Computed values

When the reaction TiCpCl3* → TiCpCl2* + Cl* on Si-terminated C54-TiSi2(111) is calculated with r²SCAN+rVV10//rev-vdW-DF2 (remark: this method puts whole depositions too far uphill), the ΔE of reaction with adsorbates at infinite separation is -0.28 eV.
When atomic B on the ferromagnetic Co(0001) surface (boron coverage of 2.1 nm⁻², most stable position) is calculated with rev-vdW-DF2, the height of B relative to the top atomic plane of the clean surface is 1.16 Å, the B–Co nearest-neighbour distance is 1.88 Å, the Bader net atomic charge Q(B) is -0.01 e and the change in the slab's magnetic moment is -1.5 μB.